InAl2Sb3 in Pm, neutral Al vacancy (site 3 of 4), 24-atom cell
functional: DFT (LDA)
calculated max. energy gap near EF: 0.359 eV
calculated energy gap between occupied and unoccupied states: 0.000 eV